DFT results

1. a-InGaZnO₄ model prepared by cooling at 3 K/ps, Ga atom (bonded to 4 O at 1.83 to 1.88 Å), pristine, quenched model 3: r2SCAN with semicore states (remark: such values missed their lab check; a learned potential made the glass) ⁷¹Ga quadrupolar coupling constant C_Q 18.0 MHz